Na2MnN4H8(010) [No. 14], terminated by a half-occupied layer of H, with H, H, N, H, N, Na, H, Mn, N, NaH, H, N, H, H, N, H, NaH, N, Mn, H, Na, N, H, N, H, H, 2 H and H beneath
functional: DFT (r2SCAN)
specific surface energy: 0.14 J m⁻²

Be3ZnSe4(100) [No. 215], terminated by a half-occupied layer of Be, with 2 Se beneath
functional: DFT (r2SCAN)
specific surface energy: 0.78 J m⁻²

Nb3TiO6 [No. 148], O-site vacancy, frac. coords [0.03, 0.21, 0.67], Wyckoff symbol 18f
functional: r2SCAN with HSE06 band edges
ε(0/+) − Ev: 0.31 eV
donor ionization energy (0/+): 1.05 eV

CsMgH3 [R-3m], Mg vacancy, site 6c at 0 0 0.38
functional: r2SCAN with HSE06 band edges
ε(0/2+) − Ev: 1.73 eV
Ec − ε(0/2+): 1.95 eV
ε(2-/0) − Ev: 2.74 eV
Ec − ε(2-/0): 0.94 eV

Al17O21N3 [No. 1]
functional: DFT (r2SCAN)
nearest-neighbour bond length d(Al–O): 1.74 angstrom
nearest-neighbour bond length d(Al–N): 1.80 angstrom

Au2BaO4 [No. 88], Cl replacing O
functional: hybrid DFT (HSE06)
ε(0/+) − Ev: 2.29 eV
donor ionization energy (0/+): 0.81 eV

magnesium aluminum oxide(11-20) [No. 156], terminated by a half-occupied layer of AlO2, with MgAlO2 beneath, from the bulk band edges
functional: DFT (r2SCAN)
EA: 1.70 eV

Ruddlesden-Popper strontium orthostannate [No. 139], Al replacing Sn
functional: r2SCAN with HSE06 band edges
remark: further charges may be stable
acceptor ionization energy (-/0): 1.39 eV
Ec − ε(-/0): 3.12 eV

GaPSeS3 [No. 1], N replacing S, 1a (0.36, 0.86, 0.26)
functional: r2SCAN with HSE06 band edges
remark: further charges may be stable
emission FWHM at 300 K for electron capture in charge state 0: 0.46 eV

ZnC6H2O4N2·2H2O [No. 2], N-site vacancy
functional: r2SCAN+rVV10 with HSE06 band edges
remark: further charges may be stable
0–0 transition energy for hole capture starting from charge state -1: 2.33 eV
relaxation energy for hole capture in charge state -1: 0.66 eV
average phonon energy ⟨ħω⟩ for hole trapping at a defect of charge -1: 129 meV
classical activation barrier to radiationless hole capture at a centre of charge -1: 1.07 eV
peak emission energy Eem for hole capture at charge -1 (if radiative): 1.68 eV
PL band width W(300 K) for hole capture by the -1 state: 0.69 eV

InAlN2 [Pna21]
functional: DFT (r2SCAN)
mean atomic volume: 12.7 Å^3/atom

ThP7 [P212121], (010) surface, ending in P over half a plane of P and 3 P
functional: DFT (r2SCAN)
WF: 5.11 eV

NaCsTe [No. 129], N replacing Te
functional: r2SCAN+rVV10 with HSE06 band edges
number of unpaired electrons (q = +2): 1
number of unpaired electrons (q = +1): 2
number of unpaired electrons (q = 0): 1
number of unpaired electrons (q = -1): 0.00

zinc-blende indium(III) phosphide, C replacing P complexed with a P-site vacancy
functional: hybrid DFT (HSE06)
ε(0/2+) − Ev: 0.51 eV
Ec − ε(0/2+): 0.85 eV

gamma-trititanium pentoxide(001), O-terminated, with Ti and O beneath
functional: DFT (r2SCAN)
average surface energy: 1.38 J m⁻²
directionally averaged mean tensile surface stress f: 0.0 N/m

wollastonite (CaSiO3) [P-1], interstitial Si
functional: hybrid DFT (HSE06)
ε(2+/4+) − Ev: 2.54 eV
Ec − ε(2+/4+): 4.13 eV
ε(+/2+) − Ev: 4.61 eV
Ec − ε(+/2+): 2.06 eV
ε(2-/-) − Ev: 5.74 eV
Ec − ε(2-/-): 0.93 eV